When TiSn₂PtS₈ [No. 10] is calculated with r²SCAN+D3(BJ), the lattice constant a is 6.230 Å, the lattice constant b is 3.568 Å and the lattice constant c is 11.42 Å.

When a Pd dopant on a vanadium site in TaVO₅ [No. 62] (1 out of 4) is calculated with DFT-r2SCAN, the lattice constant a is 12.07 Å, the lattice constant b is 5.634 Å, the lattice constant c is 6.698 Å, the mean distance from the doped site to its 4 nearest neighbours is 1.861 Å and the change in volume per atom is -1.179 %.